DFT results

| crystal | space group | case | functional | remark | result |
|---|---|---|---|---|---|
| InGaZnO4 | P2/m | Se on O's site, Ga and Zn ordered in rows, charge +4, on the O site with 1 Ga at 1.94 Å and 3 In at 2.21 to 2.23 Å, atom: O with 1 Se at 1.78 Å, 1 Zn at 2.11 Å and 2 In at 2.32 to 2.40 Å, 1.8 Å from the defect | HSE06 ΔSCF on r²SCAN geometries | such values missed their lab check | O 1s XPS chemical shift vs. the equivalent site in the defect-free crystal 2.93 eV; O 1s XPS chemical shift vs. the mean of all oxygen sites in the defect-free crystal 2.70 eV |
| the reaction Ru(CH3)Cp(CO)2(g) + 7 O2(g) → Ru(s) + 8 CO2(g) + 4 H2(g) | - | - | ωB97M-V with measured sublimation enthalpies | this method missed its lab check | heat of reaction at 298 K (ΔH) -30.20 eV |
| atomic H on Cl/Si(100)-(2×1) with a single Cl bonded to every dimer atom | - | adsorbate density 0.85 nm^-2 | ωB97M-V//r²SCAN+rVV10 | not checked against measurements; a bond of the surface opens | E_ads (negative for stable adsorption) -1.25 eV; adsorption energy referenced to half a gas-phase H2 molecule 1.10 eV |
| Ag single atom + V_S(top) in free-standing 1H-TaS2 monolayer | - | - | RPBE on rev-vdW-DF2 geometries | not checked against measurements; from below, a trap on the path costs more to leave | through-sheet diffusion barrier from above, starting at the landing site 3.68 eV; through-sheet diffusion barrier from below, starting at the landing site 2.83 eV |